crystal & case & method & remark & result \\
\hline
pristine Ru(0001) & C atom (in C14H18Ru; bonded to 2 H and 2 C; one of 2 alike) of reacted Ru(EtCp)2 (rearranged), at a coverage of 0.99/nm² & r2SCAN+rVV10 & other products may be lower & minimum bond distance r_min(C–H) 1.09 Å; distance from C to its farthest bonded H neighbor 1.10 Å; smallest bond length d(C–C) 1.50 Å; largest bonded C–C distance 1.52 Å; Δz above the uppermost heavy atom of the adsorbate-free surface 5.2 Å \\
pristine W(110) & C atom (bonded to 3 H and Pt, and to W of the surface) of intact adsorbed Pt(MeCp)Me3, at a coverage of 0.88/nm² & r2SCAN+rVV10 & partly dissociated, with a bond stretched by over 18%; at best metastable, as a reacted form is lower & minimum bond distance r_min(C–H) 1.09 Å; distance from C to its farthest bonded H neighbor 1.16 Å; r(C-Pt) 2.10 Å; C–W(surf) bond length 2.45 Å; Δz above the uppermost heavy atom of the adsorbate-free surface 2.6 Å \\
bare wurtzite ZnO(10-10) surface & C atom (in C6H18N3Zr; bonded to 3 H and N; one of 6 alike) of the adsorbed product of the step Zr(NMe2)4 → Zr(NMe2)3* + NMe2*, at a coverage of 0.75/nm² & r2SCAN+rVV10 & the product may have lower forms & minimum bond distance r_min(C–H) 1.09 Å; distance from C to its farthest bonded H neighbor 1.10 Å; r(C-N) 1.44 Å; Δz above the uppermost heavy atom of the adsorbate-free surface 4.8 Å \\
hydroxylated α-Al2O3(0001), with 5.1 terminal OH and 5.1 bridging OH per nm² & C atom (in C4H13N2Si; bonded to 3 H and N; one of 4 alike) of the adsorbed product of the step O-H* + SiH(NMe2)3 → O-SiH(NMe2)2* + HNMe2, coverage 0.73 per nm² & r2SCAN+rVV10 & the product may have lower forms & minimum bond distance r_min(C–H) 1.09 Å; distance from C to its farthest bonded H neighbor 1.10 Å; r(C-N) 1.48 Å; Δz above the uppermost heavy atom of the adsorbate-free surface 1.3 Å \\